Calculated properties

With r2SCAN+rVV10, we obtain for rubidium silver protactinium bromide (Rb2Ag3PaBr12) [R-3m] a heat of formation of -1.07 eV/atom.
With DFT (r2SCAN), we obtain for molybdenum iridium silicide (MoIr2Si3) [Pmc21] a heat of formation of -0.53 eV/atom.
With r2SCAN+rVV10, we obtain for calcium silver telluride (CaAg8Te6) [R-3] a heat of formation of -0.26 eV/atom.
Calculations on cesium ruthenium oxide (Cs4RuO5) [C2] with DFT (r2SCAN) yield a heat of formation of -1.45 eV/atom.
With r2SCAN+rVV10, we obtain for ZrHTeCl [R3m] a heat of formation of -1.30 eV/atom.
Calculations on Rb2BeGeCl6 [R3m] with r2SCAN+rVV10 yield a heat of formation of -1.74 eV/atom.
Calculations on the Cu-Rh-Ga compound Cu2RhGa [P4/mmm] with DFT (r2SCAN) yield a heat of formation of -0.33 eV/atom.
Calculations on HfMnAs [Pnma] with DFT (r2SCAN) yield a heat of formation of -0.76 eV/atom.